DFT results

Crystal & Case & Method & Remark & Result \\
\hline
gaseous TaI4 & - & PBE0-D3(BJ) & - & interatomic distance between the central tantalum atom and the iodine atom of the ligand 2.613 Å; central Ta atomic charge from intrinsic atomic orbitals 0.71 e; QTAIM atomic charge q(Ta) at the central atom 1.71 e \\
gas-phase ligand-exchange TS for TaI5 + SiH2Cl2 → TaHI4 + SiHCl2I & on the S = 0 spin surface & ωB97X-D3(BJ) & - & breaking Ta–I bond length 2.83 Å; bond order (Mayer) of the Ta–I bond undergoing cleavage 0.67; breaking Si–H bond length 1.64 Å; bond order (Mayer) of the Si–H bond undergoing cleavage 0.42; forming Ta–H bond length 1.85 Å; Mayer's bond order for the nascent tantalum-hydrogen bond 0.43 \\
metathesis reaction TaI5 + BH3 → TaHI4 + BH2I in the gas phase & - & ωB97X-D3(BJ) & - & r(Ta–I) of the reacting bond in the first reactant 2.61 Å; Mayer bond order of the first reactant's reacting tantalum–iodine bond 1.26; Ta partial charge in the first reactant (Hirshfeld scheme) 0.34 e; B–H bond length (reacting bond, second reactant) 1.20 Å; Mayer bond order of the reacting B-H bond in the second reactant 0.98; Hirshfeld charge of the boron atom in the second reactant 0.18 e \\
transition state for the gas-phase protolysis reaction TaI5 + CH3OH → Ta(CH3O)I4 + HI & on the S = 0 spin surface & ωB97X-D3(BJ) & - & breaking Ta–I bond length 3.01 Å; bond order (Mayer) of the Ta–I bond undergoing cleavage 0.55; breaking H–O bond length 1.44 Å; bond order (Mayer) of the H–O bond undergoing cleavage 0.19; forming Ta–O bond length 1.98 Å; Mayer's bond order for the nascent tantalum-oxygen bond 0.88 \\
the gas-phase ligand exchange TaI5 + Zn(C2H5)2 → Ta(C2H5)I4 + Zn(C2H5)I & - & ωB97X-D3(BJ) & - & r(Ta–I) of the reacting bond in the first reactant 2.61 Å; Mayer bond order of the first reactant's reacting tantalum–iodine bond 1.26; Ta partial charge in the first reactant (Hirshfeld scheme) 0.34 e; Zn–C bond length (reacting bond, second reactant) 1.96 Å; Mayer bond order of the reacting Zn-C bond in the second reactant 0.97; Hirshfeld charge of the zinc atom in the second reactant 0.48 e \\
gaseous TaI2⁺ & triplet, cation of: tantalum diiodide & ωB97X-D3(BJ) & - & tantalum–iodine distance (centre to ligand) 2.515 Å; I–Ta–I valence angle 120 deg \\
exit-channel complex of the gas-phase TaI5 + Zn(C2H5)2 → Ta(C2H5)I4 + Zn(C2H5)I ligand exchange & 2S+1 = 1 & ωB97X-D3(BJ) & - & Ta–I separation for the bond that undergoes scission in the reaction 2.83 Å; MBO(Ta–I) for the bond broken during the reaction 0.77; Zn–C separation for the bond that undergoes scission in the reaction 4.48 Å; MBO(Zn–C) for the bond broken during the reaction 0.00; distance between the Ta and C atoms that become bonded in the reaction 2.12 Å; Mayer bond order of the Ta–C bond formed in the reaction 1.16 \\
gas-phase abstraction reaction of TaI5 with SiCl3 to give TaI4 and SiCl3I & - & ωB97X-D3(BJ) & - & r(Ta–I) of the reacting bond in the first reactant 2.61 Å; Mayer bond order of the first reactant's reacting tantalum–iodine bond 1.26; Ta partial charge in the first reactant (Hirshfeld scheme) 0.34 e \\
gaseous TaI2⁻ & triplet, anion of: tantalum diiodide & ωB97X-D3(BJ) & a ground state's spin is unsure & tantalum–iodine distance (centre to ligand) 2.673 Å; I–Ta–I valence angle 180 deg \\
metathesis reaction TaI5 + AlH3 → TaHI4 + AlH2I in the gas phase & - & ωB97X-D3(BJ) & - & r(Ta–I) of the reacting bond in the first reactant 2.61 Å; Mayer bond order of the first reactant's reacting tantalum–iodine bond 1.26; Ta partial charge in the first reactant (Hirshfeld scheme) 0.34 e; Al–H bond length (reacting bond, second reactant) 1.59 Å; Mayer bond order of the reacting Al-H bond in the second reactant 0.95; Hirshfeld charge of the aluminum atom in the second reactant 0.49 e \\